DFT results

Compound & System & Theory & Remark & ¹¹⁵In nuclear quadrupole coupling constant (C_Q) [MHz] \\
\hline
low-density a-InGaZnO$_4$ model with ρ = 4.75 g·cm⁻³ & In atom (bonded to 5 O at 2.13 to 2.16 Å), defect-free, quenched sample 5 & r²SCAN with semicore states & such values missed their lab check, which had only other elements; a learned potential made the glass & 235 \\